Formula  Functional  Co-Si distance to the leaving ligand in the reactant [Å]  Total Wiberg-Mayer bond order to the leaving ligand  Relaxed force constant of the bond that breaks [N/m]  Bader charge on the leaving ligand in the reactant [e]  Electronic dissociation energy to unrelaxed fragments [kJ/mol]
gas-phase reaction Co(SiCl3)(CO)4 → Co(CO)4 + SiCl3  PBE0-D3(BJ)  2.268  0.49  153  0.08  257